Simulation summary

Co substituting for Ti at the (101) twin boundary in C54 TiSi2, most stable site, one solute atom per 0.80 nm², with a the shortest axis and c the longest | r²SCAN | shortest Co-Si distance from the solute: 2.35 Å | shortest Co-Ti distance from the solute: 3.03 Å | Bader charge of the Co solute: -0.26 e | Voronoi volume of the Co solute: 13.3 Å³